* Ni₆AlP₂Se₄ (space group R3m): r2SCAN+rVV10 density 6.27 g/cc, cohesion energy 4.44 eV atom⁻¹
* (1 1 2)-oriented NbNiGe surface (space group Pnma), spin polarization neglected: r2SCAN work function 4.65 eV
* SrGdMnRhO6 (space group P21): r2SCAN+U (remark: the magnetic order is undecided) magnetic moment per atom 1.00 μB per atom
* Li₄CaSeI₄ (space group P3m1): r2SCAN modulus of elasticity in shear 8 GPa, Young's modulus of elasticity 21 GPa
* (1 2 1)-oriented MoMn₂C surface (space group Pnma): r2SCAN surface energy γ 2.23 J/m^2
* vanadium oxyphosphate (VPO₅) (space group P2₁/m): r2SCAN formation energy per atom -2.27 eV atom⁻¹ [experimental value: VPO5 (phase not stated): formation enthalpy -1658.5 kJ/mol (298 K)]
* wurtzite lithium bromide (space group P6₃mc): r2SCAN+rVV10 highest longitudinal piezoelectric stress constant 0.32 C/m², highest longitudinal piezoelectric charge constant 18.5 pC/N, piezoelectric voltage coefficient g_33 along the direction of its maximum 367.1 mV m/N, maximum shear piezoelectric coefficient 25.1 pC/N, d_h 0.3 pC/N, max. k_t² 6.6 %
* Cu₂FeAlS₄ (space group I4̄2m): HSE06 computed min. direct gap 1.41 eV